compound & symmetry & case & functional & remark & result \\
\hline
ordered HfSeTe0.75S0.25 & P3m1 & freestanding sheet, 1-layer slab & optB88-vdW & doubtful: the gap is so narrow that the bands may be crossed or inverted & calculated band gap 0.12 eV \\
ordered W0.5Mo0.5N(11-20) surface & P3m1 & 8.8 Å thick film & PBE & - & surface energy 1.19 J/m² \\